| Crystal | Space group | Theory | Remark | Result |
|---|---|---|---|---|
| MgIrZnSi | P$\bar{6}$m2, no. 187 | r²SCAN | - | cell volume per atom 15.5 Å^3/atom |
| BaGd$_2$Cl$_8$ | C2/m, no. 12 | r²SCAN+rVV10 shifted to the HSE06 gap | - | refractive index extrapolated to infinite wavelength 1.86; electronic contribution to the dielectric constant 3.45; index of refraction at 589 nm 1.88; Δn(λ → ∞) 0.043; optical birefringence at 589 nm 0.045; ν$_d$ 45 |
| Ti$_3$CN$_2$ | Immm, no. 71 | r²SCAN | - | shear modulus μ 207 GPa; Young's modulus E 501 GPa; Poisson ratio 0.21; density 5.25 g/cm³; modulus of hydrostatic compression 286 GPa; universal anisotropy index A^U 0.01 |
| PbTaSe$_2$ | P$\bar{6}$m2, no. 187 | r²SCAN | - | maximum ρλ over the transport axes 53.6 ×10⁻¹⁶ Ω m² |
| Ba$_2$YO$_4$ | I4/mmm, no. 139 | r²SCAN | - | V$_{zz}$ at the Ba nucleus -6.27 ×10²¹ V/m²; electric field gradient asymmetry η at the barium nucleus 0.00; Ba quadrupolar coupling constant C$_Q$ (absolute value) 35.8 MHz; highest NQR transition frequency for Ba 17.9 MHz; V$_{zz}$ at the Y nucleus 10.5 ×10²¹ V/m²; electric field gradient asymmetry η at the yttrium nucleus 0.00 |
| AuVO$_4$ | Cc, no. 9 | r²SCAN+rVV10 | - | n(Au 5d) per atom summed over filled states 8.7; Au 5d-band center vs. VBM (occupied states) -3.46 eV; n(V 3d) per atom summed over filled states 3.0; V 3d-band center vs. VBM (occupied states) -3.38 eV; n(O 2p) per atom summed over filled states 4.7; O 2p-band center vs. VBM (occupied states) -2.71 eV |
| CuNiP2O7 | P-1 | r²SCAN+U | - | ΔE$_f$ -2.01 eV/atom |
| LaCe2AcN4 | P2/m | r²SCAN | - | ΔE$_f$ -1.54 eV/atom |
| Pt$_8$Cu$_2$Au | C2/m, no. 12 | r²SCAN | - | ratio of absorption cross-section to particle volume for a small sphere suspended in water at wavelengths of 400 to 700 nm 13 μm²/μm³; ratio of absorption cross-section to particle volume for a small sphere suspended in water at wavelengths of 700 to 1350 nm 2.3 μm²/μm³ |
| WCrB$_2$ | Amm2, no. 38 | r²SCAN | - | interband imaginary permittivity ε″ at 0.5 eV 108; interband imaginary permittivity ε″ at 0.75 eV 67; interband imaginary permittivity ε″ at 1 eV 45; interband imaginary permittivity ε″ at 1.25 eV 29; interband imaginary permittivity ε″ at 1.5 eV 24; interband imaginary permittivity ε″ at 2 eV 22 |
| LaSc$_2$ | C2/m, no. 12 | r²SCAN | - | net magnetic moment μ 0.00 μB per atom |
| Ba2FeTe3 | Pnma | r²SCAN+rVV10 | - | n(Ba 5p) per atom summed over filled states 6.0; Ba 5p-band center vs. VBM (occupied states) -13.57 eV; n(Fe 3d) per atom summed over filled states 6.5; Fe 3d-band center vs. VBM (occupied states) -3.23 eV; n(Te 5s) per atom summed over filled states 1.8; Te 5s-band center vs. VBM (occupied states) -10.72 eV |
| Ho$_2$Cu$_2$O$_2$SeS | P4mm, no. 99 | r²SCAN | - | conduction-band density-of-states effective mass 0.33 m_e; effective density of states in the conduction band at 300 K 4.7e+18 per cm³; energy separation to the next conduction band 0.60 eV; m$_h$ 0.95 m_e; valence-band density-of-states effective mass 2.7 m_e; valence band effective density of states N$_v$ at 300 K 1.1e+20 per cm³ |
| BiSbS$_3$ | C2/m, no. 12 | r²SCAN+rVV10 | elastically unstable | elastic tensor component C$_{44}$ 15.1 GPa; elastic tensor component C$_{55}$ 23.5 GPa; elastic tensor component C$_{66}$ 0.3 GPa; elastic tensor component C$_{15}$ 8.2 GPa; elastic tensor component C$_{25}$ -1.8 GPa; elastic tensor component C$_{35}$ 11.8 GPa |
| Ca3As2 | P-3m1 | r²SCAN+rVV10 shifted to the HSE06 gap | - | calculated E$_{onset}$ − E$_g$ 0.56 eV; E$_{onset}$ (direct absorption, α = 10/μm) 2.56 eV; α at 589 nm (direct transitions only) 0.20 per μm; ideal solar cell efficiency η (thickness L = 0.5 μm, direct absorption) 13.3 % |
| Ra3CaF8 | I4/mmm | r²SCAN | - | d$_{NN}$(Ca–F) 2.46 Å; d$_{NN}$(Ra–F) 2.73 Å |
| LiMnGe$_2$O$_6$ | C2/c, no. 15 | r²SCAN+U | - | electron mass parallel to the a-axis 0.73 m_e; effective electron mass in the b direction 1.0 m_e; conduction-band effective mass normal to the (001) plane 32 m_e |
| W$_2$TeSe$_3$ | Pm, no. 6 | r²SCAN+rVV10 | - | ΔE$_f$ -0.43 eV/atom |
| Bi$_2$Sn$_2$S$_5$ | P$\bar{3}$m1, no. 164 | r²SCAN+rVV10 | - | elastic tensor component C$_{11}$ 94.7 GPa; elastic tensor component C$_{12}$ 28.0 GPa; elastic tensor component C$_{13}$ 25.3 GPa; elastic tensor component C$_{33}$ 47.0 GPa; elastic tensor component C$_{44}$ 23.9 GPa; elastic tensor component C$_{14}$ -11.7 GPa |
| C20H14ClNO3 | P-1 | HSE06 | - | calculated smallest direct gap 3.38 eV; calculated E$_{gap}$ with SO coupling 3.39 eV |
| YAu$_2$GaAl | P4/nmm, no. 129 | r²SCAN | - | average Bader charge of Y 1.79 e; average Bader charge of Au -1.92 e; average Bader charge of Ga 0.31 e; average Bader charge of Al 1.74 e |
| NiMnN$_2$ | I$\bar{4}$2d, no. 122 | HSE06 | - | calculated single-spin-channel band gap 2.21 eV |
| Fe$_2$RhIr$_6$ | P$\bar{1}$, no. 2 | r²SCAN | - | ΔE$_f$ -0.05 eV/atom |
| C28H18N4O4S4 | P-1 | r²SCAN+rVV10 | - | n(N 2p) per atom summed over filled states 3.5; N 2p-band center vs. VBM (occupied states) -5.90 eV; n(S 3p) per atom summed over filled states 3.8; S 3p-band center vs. VBM (occupied states) -5.09 eV |
| Fr2TlYI6 | Fm-3m | r²SCAN+rVV10 | - | calculated smallest direct gap 3.31 eV; calculated E$_{gap}$ with SO coupling 3.04 eV; calculated direct band gap with SOC 3.04 eV |
| Cs2RbVCl6 | Fm-3m | r²SCAN+U+rVV10 | - | d$_{NN}$(V–Cl) 2.38 Å; d$_{NN}$(Rb–Cl) 3.03 Å; d$_{NN}$(Cs–Cl) 3.84 Å |
| IrZn$_3$ | P6$_3$/mmc, no. 194 | r²SCAN | - | ε$_1$ at 633 nm -6.3; imaginary relative permittivity (2nk) at 633 nm 13 |
| Fe6CoIr5 | Immm | r²SCAN | - | ΔE$_f$ -0.15 eV/atom |
| NiAuSn | Pnma, no. 62 | r²SCAN | - | ΔE$_f$ -0.15 eV/atom |
| NaTlSrF$_6$ | P$\bar{3}$1c, no. 163 | r²SCAN | - | average electron effective mass 0.88 m_e |
| Na$_2$Y(CO$_3$)$_2$(OH) | C2/c, no. 15 | r²SCAN+rVV10 | - | cell volume per atom 11.2 Å^3/atom |
| Zr$_2$RhPt$_9$ | P4/mmm, no. 123 | r²SCAN | - | average Bader volume per Zr atom 11.3 Å^3; average Bader volume per Rh atom 14.1 Å^3; average Bader volume per Pt atom 17.1 Å^3 |